First-principles data

| formula | system | method | remark | lowest-energy removal cost among the sites examined, any ligands taken off the surface [eV] |
|---|---|---|---|---|
| OH-covered am-InGaZnO4 in a rearranged geometry, with 5.2 × 10¹⁴ OH/cm² replaced by Cl | removal of one surface atom as GaCl3(g), 1.16 nm² cell | rev-vdW-DF2//r²SCAN+rVV10 | not checked against measurements; a rebuilt layer, which a real surface needn't reach; an upper bound; one patch of a glass that a learned potential made | 4.25 |